First-principles data

Crystal	Space group	Method	Density [g/cm³]	Mean distance to the nearest neighbour [Å]	Lattice constant a [Å]	Lattice constant b [Å]	Lattice constant c [Å]
ordered MoS<sub>0.5</sub>Se<sub>1.5</sub>	Pmm2	HSE06+D3	6.541	2.463	3.230	12.96	5.590